Computed values

Be1 Rb4 Sb2 (R-3m, no. 166), Mössbauer signal from 121Sb nuclei
functional: r2SCAN+rVV10
Sb isomer shift δ (vs. InSb): 1.09 mm/s
e²qQ for Sb: 1.31 mm/s
principal EFG component Vzz at the Sb site: -2.98 ×10²¹ V/m²
Sb-site field-gradient asymmetry parameter: 0.00

Li1 O12 Ra4 Sb3 (Im-3m, no. 229), Mössbauer signal from 121Sb nuclei
functional: r²SCAN
Sb isomer shift δ (vs. InSb): 6.68 mm/s
e²qQ for Sb: 13.63 mm/s
principal EFG component Vzz at the Sb site: -31.1 ×10²¹ V/m²
Sb-site field-gradient asymmetry parameter: 0.00

Br1 O2 Sb1 Sr1 (Cmcm, no. 63), Mössbauer signal from 121Sb nuclei
functional: r²SCAN
Sb isomer shift δ (vs. InSb): -3.38 mm/s
e²qQ for Sb: 12.47 mm/s
principal EFG component Vzz at the Sb site: -28.4 ×10²¹ V/m²
Sb-site field-gradient asymmetry parameter: 0.23

silver antimony selenide (AgSbSe2) (Pnma, no. 62), Mössbauer signal from 121Sb nuclei
functional: r2SCAN+rVV10
Sb isomer shift δ (vs. InSb): -5.38 mm/s
e²qQ for Sb: 8.87 mm/s
principal EFG component Vzz at the Sb site: -20.2 ×10²¹ V/m²
Sb-site field-gradient asymmetry parameter: 0.05